Calculated properties

PdRhGeO₆ (space group P4₂nm, tetragonal) | r2SCAN | electric field gradient Vzz at Rh -11.2 ×10²¹ V/m² | EFG asymmetry parameter η at the Rh site 0.26 | electric field gradient Vzz at Ge 3.38 ×10²¹ V/m² | EFG asymmetry parameter η at the Ge site 0.39 | absolute value of the nuclear quadrupole coupling constant of germanium 16.0 MHz | highest ν_NQR(Ge) 2.64 MHz
CaPdTe (space group P63/mmc) | r2SCAN | ε2^inter(0.5 eV) 3.5 | ε2^inter(0.75 eV) 2.8 | ε2^inter(1 eV) 2.6 | ε2^inter(1.25 eV) 2.9 | ε2^inter(1.5 eV) 3.7 | ε2^inter(2 eV) 8.2
NiMn₂Te₄ (space group Fd3̄m, cubic) | r2SCAN | elastic modulus c11 76.4 GPa | elastic modulus c12 39.8 GPa | elastic modulus c44 23.1 GPa
Sr₅Bi₃N (space group I4/mcm, tetragonal) | r2SCAN with spin–orbit coupling | valence-band spin splitting 0.00 meV | k-linear spin-splitting coefficient of the valence band 0.00 eV Å | CB spin splitting 0.00 meV | conduction-band spin-splitting coefficient α 0.00 eV Å
GaNb₃(PO₄)₆ (space group R3, rhombohedral) | r2SCAN | bulk elastic modulus 68 GPa
Rb3BO3 (space group P21/c) | r2SCAN shifted to the HSE06 gap | threshold energy for direct absorption of 1 per micrometer 5.21 eV | theoretical excess of the optical onset over the energy gap 1.02 eV | threshold energy for direct absorption of 10 per micrometer 5.88 eV | optical absorption coefficient for vertical transitions at a wavelength of 589 nm 0.00 per μm | photovoltaic efficiency limit of a 0.5 μm film from direct optical transitions 0.0 %
NiPdV₂O₈ (space group P3̄m1, trigonal) | r2SCAN+U shifted to the HSE06 gap | long-wavelength refractive index 2.41 | electronic contribution to the dielectric constant 5.83 | RI at 589 nm 2.62 | optical birefringence (λ → ∞) 0.012 | optical anisotropy Δn (589 nm) 0.069 | threshold energy for direct absorption of 1 per micrometer 2.81 eV
V₆FeNi (space group Pm3̄, cubic) | r2SCAN (remark: metallic, and in good metals electrons carry most of the heat) | K/G 1.84 | longitudinal wave speed cL 6.99 km s⁻¹ | shear wave velocity 3.92 km s⁻¹ | Debye-averaged speed of sound 4.37 km s⁻¹ | Debye temperature 561 K | minimum lattice thermal conductivity κ_min 1.5 W m-1 K-1
TiCuZn (space group P6̄m2, hexagonal) | r2SCAN | Ti 3d orbital occupancy per atom 3.2 | occupied Ti 3d band centre relative to EF -1.66 eV | Cu 3d orbital occupancy per atom 9.7 | occupied Cu 3d band centre relative to EF -3.48 eV | Zn 3d orbital occupancy per atom 9.9 | occupied Zn 3d band centre relative to EF -7.64 eV
Cs3V2Br9 (space group P63/mmc) | r2SCAN+U+rVV10 | average partial charge on cesium by Bader partitioning 0.85 e | average partial charge on vanadium by Bader partitioning 1.62 e | average partial charge on bromine by Bader partitioning -0.65 e
Pt₄AuZn₁₀ (space group R3̄m, rhombohedral) | r2SCAN | ε2^inter(3 eV) 8.1 | ε2^inter(5 eV) 4.3
LaSc₄Mg₅ (space group P4/mmm, tetragonal) | r2SCAN | saturation magnetisation μ_0M_s 0.001 T | DOS spin polarization at EF -4 %